r²SCAN run on TaCoAl5 (P4/mmm, #123) finished: formation energy = -0.30 eV per atom